DFT results

1. ZrNiAs (P63/mmc): PBEsol compression modulus 166 GPa